DFT results

Crystal  Symmetry  System  Theory  Remark  Result
hexagonal aluminium nitride  P6_3mc  cleavage on the (10-14) plane, wurtzite, fracture between planes separated by 0.38 Å, exposing Al on both cleaved faces  r2SCAN meta-GGA  not checked against measurements; the clean faces are a reconstruction, which may need heat to form; may depend on the slab's thickness  relaxed work of separation (both faces together, in the 1×1 cell) 6.10 J/m²
an O vacancy near the interface of SiO2 on Si(001) (model 3)  -  0.4 Å into the amorphous SiO2 from interface 1, at a site bonded to 2 Si  TASK  one site in one model; shallow levels aren't counted  stable charge across the gap of Si 0.00 e
the reaction SiH3N(CH3)2* → SiH2N(CH3)2* + H* on Ni/Si-terminated NiSi(111) precovered with 7.8 Ni per nm²  -  1.16 nm² cell  optB88-vdW//rev-vdW-DF2  the same calculation in rev-vdW-DF2 missed its lab check on clean surfaces' barriers; the clean surface's value is doubtful; it binds differently on the clean surface  energy of the transition state less that on the clean surface, both relative to the gas -1.11 eV
bare Rh(111)  -  N atom (bonded to H and 2 C, and to Rh of the surface) of intact adsorbed HNEt2, coverage 1.01 per nm²  RPBE ΔSCF on r2SCAN+rVV10 geometries  its lab check passed, but had no case like this  core-level N 1s binding energy (from the Fermi level, calibrated to one measured line) 399.65 eV
hafnium zirconate  Pc  S_O defect, O position, neighbour shell 2 Hf + 2 Zr averaging 2.19 Å, spin moment 0 μB at q = +4, 1 μB at q = +3, metastable at q = +3  HSE06 + one-dimensional multiphonon theory  it has rearranged away from the named sites; one charge is never the lowest (negative U); the carrier changes its orbital on the way; one vibration describes it poorly; from an extrapolated curve; near or past the s-wave limit, so it only shows fast capture; such values missed their lab check badly, and real capture can be far faster  direct multiphonon capture cross-section at 300 K (electron capture at charge +4) 6.2e-12 cm²; direct multiphonon capture cross-section at 150 K (electron capture at charge +4) 1.4e-11 cm²; direct multiphonon capture cross-section at 450 K (electron capture at charge +4) 3.6e-12 cm²; direct multiphonon capture coefficient at 300 K (electron capture at charge +4) 5.3e-05 cm³/s; activation energy of the capture cross-section near 300 K (electron capture at charge +4) -0.03 eV
diffusion of the B interstitial or interstitialcy along the Σ5 (310)[001] symmetric tilt grain boundary in diamond-cubic Si  -  in the 0 charge state  DFT (PBEsol)  not checked against measurements; a filled level lies in the conduction band, so the defect's own charge may not be the cell's  segregation energy from the same defect in bulk Si (negative if bound) -0.55 eV
cubic AlSc  Pm-3m  antisite disorder, long-range order parameter S = 0.75 (S = 1 fully ordered, S = 0 fully random), ferromagnetic starting moments  LDA on PBEsol geometries  relaxed without spin  density of states at the Fermi level 0.79 states/(eV atom); energy above the perfect crystal 0.098 eV/atom
clean Ru(10-10) surface after uptake of 4.4 Cl atoms/nm²  -  reaction Cl(g) → Cl(surface), cell area 0.92 nm²  r2SCAN+rVV10  this method missed its lab check; its electronic state is in doubt; r2SCAN+rVV10's magnetism here may be an artefact  mean reaction energy (from zero up to this coverage) -4.16 eV
cubic aluminium antimonide  F-43m  Sb vacancy at the Al core of the 30° Shockley partial, Burgers vector 1/6⟨112⟩, line along ⟨110⟩, glide plane (111), core structure: glide set, with its core atoms paired along the line, one defect per 17.5 Å of line  r2SCAN meta-GGA  -  distance of its best site from the core's centre (charge -1) 2.5 Å; excess Voronoi volume of its best site in the clean core (charge -1) 0.7 %
HfO2(-111) (monoclinic, chlorinated surface, 9.2 Cl/nm²)  -  reaction Hf(OiPr)* + Cl* + iPrOH(g) → Hf(OiPr)2* + HCl(g) at a top Hf atom (originally bonded to 4 O and 3 Cl), cell area 1.31 nm²  r2SCAN+rVV10  not checked against measurements; a state may be metastable; includes the strain of a crowded layer; may include a rearrangement of the surface  reaction energy of the ligand's uptake -0.07 eV
6-layer stack of BN in Ab Bc Ca Ab Ca Ab stacking  -  atomic planes listed from the bottom, A/B/C for anions and a/b/c for cations  HSE06 on r2SCAN+rVV10 geometries  not checked against measurements  mean electrostatic potential at layer 2's atoms minus layer 1's (from the bottom) 134.7 mV; mean electrostatic potential at layer 3's atoms minus layer 2's (from the bottom) 119.5 mV; mean electrostatic potential at layer 4's atoms minus layer 3's (from the bottom) 114.2 mV; mean electrostatic potential at layer 5's atoms minus layer 4's (from the bottom) -112.0 mV; mean electrostatic potential at layer 6's atoms minus layer 5's (from the bottom) 86.8 mV
pristine TiN(100)  -  C atom (bonded to H, 2 C and Ru; one of 5 alike) of intact adsorbed RuCpEt(CO)2, adsorption density 0.86 nm⁻²  r2SCAN ΔSCF on r2SCAN+rVV10 geometries  not checked against measurements  initial-state part of the C 1s shift (relative to C bonded to H, 2 C and Ru in gaseous RuCpEt(CO)2, after adding the adsorbate-free surface's work function) -0.63 eV
4H-carborundum  -  nearest-neighbor B_C–Vac_Si pair, on the hexagonal site of Si and the quasi-cubic site of C, magnetic moment 1 μB at charge +2 and 0 μB at charge +1, metastable configuration at charge +1  HSE06 hybrid DFT  it has rearranged away from the named sites; a lower state was found; one charge is never the lowest (negative U); the same atoms are lower as another defect; such values missed their lab check  emission width at 0 K (electron capture at charge +2) 0.38 eV; emission width at 0 K (hole capture at charge +1) 0.32 eV
tetragonal (P42/nmc) Hf0.5Zr0.5O2 with Mg on 6.25% of the cation sites and Ta on 12.5% of the cation sites  -  stress-free, one quasi-random Hf13Zr13Ta4Mg2O64 cell  HSE06 on r2SCAN+rVV10 geometries  not checked against measurements; the tetragonal cell is distorted, and is tetragonal only on average  highest filled level relative to the polar Pca21 phase's (aligned at the anions) -0.18 eV; lowest empty level relative to the polar Pca21 phase's (aligned at the anions) -0.05 eV
hexagonal tantalum(III) nitride  P-6m2  Hf diffusing by the vacancy mechanism, Ta-site substitutional–vacancy pair, vacancy also on the Ta site  optB86b-vdW on r2SCAN geometries  the same calculation in r2SCAN missed its lab check  activation energy of diffusion at a fixed vacancy concentration 3.51 eV
SiGe (F-43m) with Mg on 3.12% of the Si sites (7.3×10²⁰ cm⁻³)  -  ordered alloy, periodic array of neutral dopants, at the undoped r2SCAN lattice  r2SCAN meta-GGA  the same calculation in HSE06 missed its lab check  change from spin-orbit coupling in the optical effective mass (undoped host with as many holes in rigid bands) 5 %